Calculated properties

GeSi3O8 (C2), +1% biaxial strain in the (001) plane, other dimensions held
functional: GGA-PBE
mean nearest-neighbour (NN) spacing: 1.639 angstrom
shortest Ge–neighbor distance in the first coordination shell: 1.753 angstrom
d_max from Ge to its first coordination shell: 1.756 angstrom

WNb (#65), on the lattice of WMo
functional: GGA-PBEsol
mean nearest-neighbour (NN) spacing: 2.716 angstrom
mean distance d_avg of the 8 nearest atoms from the Nb site: 2.721 angstrom

Mg2OsH6 (#225), +2% biaxial strain in the (111) plane, other dimensions held
functional: GGA-PBEsol
mean nearest-neighbour (NN) spacing: 1.844 angstrom
shortest H–neighbor distance in the first coordination shell: 1.699 angstrom
d_max from H to its first coordination shell: 1.699 angstrom

SrHfO3 (P4/mmm), on the lattice of SrRuO3
functional: GGA-PBE
mean nearest-neighbour (NN) spacing: 2.141 angstrom
mean distance d_avg of the 6 nearest atoms from the Hf site: 1.984 angstrom

InGa3Se3S (P3m1), +4.5% uniaxial strain along [1-100], other dimensions held
functional: PBE+D3(BJ)
mean nearest-neighbour (NN) spacing: 2.498 angstrom
shortest S–neighbor distance in the first coordination shell: 2.417 angstrom
d_max from S to its first coordination shell: 2.471 angstrom

TiSeTe, ultrathin sheet, +2% uniaxial strain along a shortest lattice vector, other dimensions held
functional: GGA-PBE
mean nearest-neighbour (NN) spacing: 2.627 angstrom
thickness d from the bottommost to the topmost atom: 3.249 angstrom
shortest Ti–neighbor distance in the first coordination shell: 2.540 angstrom
d_max from Ti to its first coordination shell: 2.817 angstrom

ordered W0.5Mo0.5Si2 (#3), +1.6% biaxial strain in the (010) plane, other dimensions held
functional: GGA-PBEsol
mean nearest-neighbour (NN) spacing: 2.590 angstrom
shortest Si–neighbor distance in the first coordination shell: 2.584 angstrom
d_max from Si to its first coordination shell: 2.709 angstrom

M'-type yttrium tantalate, -3.6% biaxial strain in the (001) plane, other dimensions held
functional: GGA-PBEsol
mean nearest-neighbour (NN) spacing: 1.953 angstrom
shortest Y–neighbor distance in the first coordination shell: 2.242 angstrom
d_max from Y to its first coordination shell: 2.348 angstrom

α-GaPO4 (P3121), +3.6% biaxial strain in the (0001) plane, other dimensions held
functional: DFT-LDA
mean nearest-neighbour (NN) spacing: 1.582 angstrom
shortest Ga–neighbor distance in the first coordination shell: 1.810 angstrom
d_max from Ga to its first coordination shell: 1.818 angstrom

VSi4C5 (#44), on the lattice of NbSi4C5
functional: GGA-PBEsol
mean nearest-neighbour (NN) spacing: 1.913 angstrom
mean distance d_avg of the 4 nearest atoms from the V site: 1.989 angstrom

YSi2NbO8 (#82), -3.6% biaxial strain in the (001) plane, other dimensions held
functional: GGA-PBE
mean nearest-neighbour (NN) spacing: 1.719 angstrom
shortest O–neighbor distance in the first coordination shell: 1.643 angstrom
d_max from O to its first coordination shell: 1.650 angstrom

HfGeO4 (hafnium germanate) (#31), on the lattice of HfTiO4
functional: GGA-PBEsol
mean nearest-neighbour (NN) spacing: 1.856 angstrom
mean distance d_avg of the 5 nearest atoms from the Ge site: 1.883 angstrom

wolframite nickel tungstate, +1.5% uniaxial strain along [001], other dimensions held
functional: GGA-PBEsol
mean nearest-neighbour (NN) spacing: 1.885 angstrom
shortest W–neighbor distance in the first coordination shell: 1.814 angstrom
d_max from W to its first coordination shell: 2.107 angstrom

BaSrReSnO6 (#156), on the lattice of BaSrMnSnO6
functional: GGA-PBE
mean nearest-neighbour (NN) spacing: 2.178 angstrom
mean distance d_avg of the 6 nearest atoms from the Re site: 2.050 angstrom

PtSnWSe6 (#156), on the lattice of PtSnWS6
functional: rev-vdW-DF2
mean nearest-neighbour (NN) spacing: 2.561 angstrom
mean distance d_avg of the 3 nearest atoms from the Se site: 2.562 angstrom

SnGeSeTe (#99), +3% uniaxial strain along [100], other dimensions held
functional: GGA-PBEsol
mean nearest-neighbour (NN) spacing: 2.755 angstrom
shortest Te–neighbor distance in the first coordination shell: 2.936 angstrom
d_max from Te to its first coordination shell: 3.117 angstrom

Ta2NbC3 (#12), +2.4% uniaxial strain along [001], other dimensions held
functional: GGA-PBE
mean nearest-neighbour (NN) spacing: 2.243 angstrom
shortest Ta–neighbor distance in the first coordination shell: 2.236 angstrom
d_max from Ta to its first coordination shell: 2.276 angstrom

LiAg7 (Fm-3m), on the lattice of LiPt7
functional: DFT-LDA
mean nearest-neighbour (NN) spacing: 2.723 angstrom
mean distance d_avg of the 12 nearest atoms from the Ag site: 2.723 angstrom

hexagonal-diamond germanium, +3.6% biaxial strain in the (0001) plane, other dimensions held
functional: GGA-PBEsol
mean nearest-neighbour (NN) spacing: 2.503 angstrom
shortest Ge–neighbor distance in the first coordination shell: 2.503 angstrom
d_max from Ge to its first coordination shell: 2.526 angstrom

AlGa3Bi4 (P-43m), on the lattice of AlGa3Sb4
functional: GGA-PBEsol
mean nearest-neighbour (NN) spacing: 2.652 angstrom
mean distance d_avg of the 4 nearest atoms from the Bi site: 2.653 angstrom

CdZnGeO4 (#74), on the lattice of CdZnSiO4
functional: GGA-PBEsol
mean nearest-neighbour (NN) spacing: 1.938 angstrom
mean distance d_avg of the 6 nearest atoms from the Ge site: 1.929 angstrom

Rb2Cu2Cl3Br3 (#8), +2% uniaxial strain along [100], other dimensions held
functional: GGA-PBEsol
mean nearest-neighbour (NN) spacing: 2.572 angstrom
shortest Cl–neighbor distance in the first coordination shell: 2.309 angstrom
d_max from Cl to its first coordination shell: 2.498 angstrom

NiW (#123), on the lattice of NiFe
functional: GGA-PBEsol
mean nearest-neighbour (NN) spacing: 2.468 angstrom
mean distance d_avg of the 12 nearest atoms from the W site: 2.478 angstrom

HfTa3C4 (#221), on the lattice of Ta3NbC4
functional: GGA-PBEsol
mean nearest-neighbour (NN) spacing: 2.221 angstrom
mean distance d_avg of the 6 nearest atoms from the Hf site: 2.221 angstrom

AgCuPdSb (F-43m), on the lattice of AgCuPdAl
functional: r²SCAN
mean nearest-neighbour (NN) spacing: 2.648 angstrom
mean distance d_avg of the 8 nearest atoms from the Sb site: 2.648 angstrom

TaW3Mo2 (Cm), -3% uniaxial strain along [010], other dimensions held
functional: r²SCAN
mean nearest-neighbour (NN) spacing: 2.699 angstrom
shortest Mo–neighbor distance in the first coordination shell: 2.700 angstrom
d_max from Mo to its first coordination shell: 2.762 angstrom

ordered In0.75Ga0.25P (#215), on the lattice of In3GaAs4
functional: DFT-LDA
mean nearest-neighbour (NN) spacing: 2.516 angstrom
mean distance d_avg of the 4 nearest atoms from the P site: 2.570 angstrom

ordered Hf0.25Ti1.75N (#44), +2.25% shear strain between [010] and [001]
functional: GGA-PBEsol
mean nearest-neighbour (NN) spacing: 2.059 angstrom
shortest N–neighbor distance in the first coordination shell: 2.033 angstrom
d_max from N to its first coordination shell: 2.166 angstrom

MoS2 (molybdenum disulphide), ultrathin sheet, +2% biaxial strain in its plane
functional: GGA-PBE
mean nearest-neighbour (NN) spacing: 2.429 angstrom
thickness d from the bottommost to the topmost atom: 3.430 angstrom
shortest Mo–neighbor distance in the first coordination shell: 2.398 angstrom
d_max from Mo to its first coordination shell: 2.813 angstrom

RuCo6Ni (#6), -2.25% uniaxial strain along [001], other dimensions held
functional: GGA-PBEsol
mean nearest-neighbour (NN) spacing: 2.410 angstrom
shortest Co–neighbor distance in the first coordination shell: 2.386 angstrom
d_max from Co to its first coordination shell: 2.527 angstrom

In8P6AsSb (#8), +2.25% shear strain between [001] and [010]
functional: GGA-PBE
mean nearest-neighbour (NN) spacing: 2.599 angstrom
shortest In–neighbor distance in the first coordination shell: 2.551 angstrom
d_max from In to its first coordination shell: 2.814 angstrom

TlGaBi2 (#123), on the lattice of TlInBi2
functional: GGA-PBEsol
mean nearest-neighbour (NN) spacing: 3.236 angstrom
mean distance d_avg of the 10 nearest atoms from the Ga site: 3.313 angstrom